Simulation summary

compound & symmetry & system & method & result \\
\hline
RuSrAsF & P4/nmm & - & r2SCAN & average Bader volume of Sr 17.2 Å^3; average Bader volume of Ru 18.6 Å^3; average Bader volume of As 23.3 Å^3; average Bader volume of F 14.3 Å^3 \\
Al2IrBa2 & R-3m & - & r2SCAN & calculated band-gap energy 0.00 eV \\
OsP3O9 & P-1 & - & r2SCAN & magnetization M 0.00 μB/atom \\
CaLaMg10 & Pmmm & - & r2SCAN & atomic volume 26.5 Å3/atom \\
AlCu4Ca2Ge3 & P-4m2 & - & r2SCAN & plasma energy 5.59 eV; Fermi velocity v_F (rms) 7.60 ×10⁵ m/s; ρ·λ 12.2 ×10⁻¹⁶ Ω m²; plasma frequency along the direction where it is lowest 5.26 eV; largest intraband plasma frequency 5.75 eV; ρ × λ (best axis) 11.1 ×10⁻¹⁶ Ω m² \\
yttrium sulfate & C2/c & - & r2SCAN+SOC & r2SCAN gap with SOC 6.10 eV \\
GaNiEr & Pnma & - & r2SCAN & DOS at E_F 0.55 per eV per atom \\
PtNb2Ti3 & Cmmm & - & r2SCAN & Ti 3d electron count per atom (filled states) 2.8; normalized first moment of the occupied Ti 3d projected density of states about E_F -1.52 eV; Nb 4d electron count per atom (filled states) 4.5; normalized first moment of the occupied Nb 4d projected density of states about E_F -1.56 eV; Pt 5d electron count per atom (filled states) 8.8; normalized first moment of the occupied Pt 5d projected density of states about E_F -4.29 eV \\
RuTa5 & P4/mmm & - & r2SCAN & worst-axis ρ_0λ 21.3 ×10⁻¹⁶ Ω m² \\
potassium tetrafluoronickelate(II) & I4/mmm & - & r2SCAN+U & unsigned quadrupole coupling constant (QCC) of Ni 8.17 MHz; highest nuclear quadrupole resonance frequency of nickel 4.09 MHz \\
La3Pt2Zn2Si4 & Immm & - & r2SCAN & elastic constant C44 57.2 GPa; elastic constant C55 54.6 GPa; elastic constant C66 51.8 GPa \\
hafnium diphosphide & Pnma & - & r2SCAN & average Bader charge of Hf 1.85 e; average Bader charge of P -0.93 e \\
PdIr5V2 & Amm2 & - & r2SCAN & V_zz(Pd) -2.03 ×10²¹ V/m²; quadrupole asymmetry parameter for palladium 0.91; unsigned quadrupole coupling constant (QCC) of Pd 32.5 MHz; highest nuclear quadrupole resonance frequency of palladium 8.71 MHz \\
CuPb2Br5 & C2/c & - & r2SCAN+rVV10 & occupied Br 4p band centre relative to the VBM -3.16 eV \\
C16H16CuN2S4 & P21/c & - & r2SCAN+rVV10 shifted to the HSE06 gap & n at 589 nm along the indicatrix axis 32° from the crystallographic c axis 1.76; refractive index for 589 nm light polarised parallel to the b-axis 2.00; refractive index for 589 nm light polarised at an angle of 44° to the a-axis 2.16 \\
Ti4BaN6 & Cmcm & - & r2SCAN & average Bader charge of Ba 1.38 e; average Bader charge of Ti 2.04 e; average Bader charge of N -1.59 e \\
Y3Ir2 & R-3c & 193Ir Mössbauer spectrum & r2SCAN & Ir IS vs. Ir metal 2.83 mm/s \\
PaLiNS & R-3m & - & r2SCAN shifted to the HSE06 gap & calculated absorption edge offset above E_g 0.00 eV; photon energy at which the direct absorption coefficient reaches 10 μm⁻¹ 0.79 eV; 589 nm absorption coefficient due to k-conserving transitions 14 per μm; maximum theoretical PV efficiency for a 0.5-micrometer-thick absorber (direct absorption only) 23.6 % \\
IrFeTi4 & P4/mmm & - & r2SCAN & R at λ = 450 nm 57 %; R at λ = 550 nm 60 %; R at λ = 633 nm 60 %; R at λ = 650 nm 59 % \\
CsAg2InBr6 & R3 & - & r2SCAN+rVV10 shifted to the HSE06 gap & ordinary refractive index at 589 nm 2.09; index of refraction along c at a wavelength of 589 nm 2.10 \\
FeY3 & Pnma & - & r2SCAN & atomic volume 27.4 Å3/atom \\
YSc & Cm & - & r2SCAN & atomic volume 29.1 Å3/atom \\
FePdO4 & I41md & - & r2SCAN+U & μ_Fe 3.47 μB; μ_Pd 0.09 μB \\
PdRh3La2Sb4 & P-4m2 & - & r2SCAN & calculated band-gap energy 0.00 eV \\